1. tetragonal LaSc2Pd (P4/mmm, no. 123): DFT (r2SCAN) magnitude of e²qQ/h at the Sc site 7.82 MHz, highest nuclear quadrupole resonance frequency of scandium 1.67 MHz, zz component of the Pd electric-field-gradient tensor in its principal axis system -1.03 ×10²¹ V/m², asymmetry parameter of the electric field gradient at Pd 0.00, magnitude of e²qQ/h at the Pd site 16.4 MHz, highest nuclear quadrupole resonance frequency of palladium 4.91 MHz
2. orthorhombic Mg14CoAlO16 (Pmmm, no. 47): r²SCAN+U magnitude of e²qQ/h at the Al site 13.5 MHz, highest nuclear quadrupole resonance frequency of aluminum 3.69 MHz
3. tetragonal MgAl (P4/mmm, no. 123): DFT (r2SCAN) magnitude of e²qQ/h at the Al site 1.57 MHz, highest nuclear quadrupole resonance frequency of aluminum 0.470 MHz
4. orthorhombic Ba2ZnAlF9 (Pnma, no. 62): DFT (r2SCAN) magnitude of e²qQ/h at the Al site 1.11 MHz, highest nuclear quadrupole resonance frequency of aluminum 0.310 MHz
5. rhombohedral CaLa2NiPt8 (R-3m, no. 166): DFT (r2SCAN) magnitude of e²qQ/h at the Ni site 5.49 MHz, highest nuclear quadrupole resonance frequency of nickel 2.75 MHz
6. tetragonal Mg2ZnIn (P4/mmm, no. 123): DFT (r2SCAN) magnitude of e²qQ/h at the Zn site 1.94 MHz, highest nuclear quadrupole resonance frequency of zinc 0.582 MHz, zz component of the In electric-field-gradient tensor in its principal axis system -4.38 ×10²¹ V/m², asymmetry parameter of the electric field gradient at In 0.00, magnitude of e²qQ/h at the In site 81.7 MHz, highest nuclear quadrupole resonance frequency of indium 13.6 MHz
7. monoclinic C6H7NO2S (benzenesulfonamide) (Pc, no. 7): r²SCAN+rVV10 magnitude of e²qQ/h at the S site 4.84 MHz, highest nuclear quadrupole resonance frequency of sulfur 2.47 MHz
8. tetragonal Ba2MgPd4Ge3 (P-4m2, no. 115): DFT (r2SCAN) magnitude of e²qQ/h at the Mg site 4.88 MHz, highest nuclear quadrupole resonance frequency of magnesium 1.46 MHz
9. hexagonal Ca2LaAu6 (P6/mmm, no. 191): DFT (r2SCAN) magnitude of e²qQ/h at the La site 14.3 MHz, highest nuclear quadrupole resonance frequency of lanthanum 3.07 MHz
10. ZrNiSb (Pnma): DFT (r2SCAN) magnitude of e²qQ/h at the Ni site 6.63 MHz, highest nuclear quadrupole resonance frequency of nickel 3.51 MHz, zz component of the Sb electric-field-gradient tensor in its principal axis system 9.26 ×10²¹ V/m², asymmetry parameter of the electric field gradient at Sb 0.13, magnitude of e²qQ/h at the Sb site 122 MHz, highest nuclear quadrupole resonance frequency of antimony 36.3 MHz
11. triclinic C20H22Cl2CuN2O2 (P-1, no. 2): r²SCAN+rVV10 magnitude of e²qQ/h at the Cu site 17.9 MHz, highest nuclear quadrupole resonance frequency of copper 10.2 MHz, zz component of the O electric-field-gradient tensor in its principal axis system 12.4 ×10²¹ V/m², asymmetry parameter of the electric field gradient at O 0.64, magnitude of e²qQ/h at the O site 7.68 MHz, highest nuclear quadrupole resonance frequency of oxygen 2.16 MHz
12. orthorhombic Cs2CoAuI6 (Fmmm, no. 69): r²SCAN+U+rVV10 magnitude of e²qQ/h at the Co site 61.9 MHz, highest nuclear quadrupole resonance frequency of cobalt 12.8 MHz